Simulation summary

Compound & Symmetry & Theory & Result \\
\hline
Hf2LaCsO6 & Cmmm, no. 65 & DFT (r2SCAN) & energy of formation -3.48 eV/atom \\
NbCrF6 & R-3, no. 148 & hybrid DFT (HSE06) & calculated band gap 1.39 eV \\
Th5Gd2O13 & P1, no. 1 & r2SCAN, at 300 K with vibrations & volume at 300 K with vibrations by r2SCAN 15.27 Å³ per atom \\
sodium bismuth sulfide & R-3m, no. 166 & DFT (r2SCAN) & volume 23.9 Å³/atom \\